Calculations on ordered W₀.₂₅Mo₀.₇₅S₂ [P6̄m2, no. 187] (-2% biaxial strain parallel to (0001)) with GFN1-xTB (tight binding) (remark: doubtful: it relaxed to a cell whose proportions differ from the given one's by over 8%) yield a V/N of 17.0 Å^3/atom.
With r²SCANh, we obtain for Al3PAs2 [P3m1] (on the lattice of Ga3PAs2) a calculated minimum direct band gap of 3.308 eV.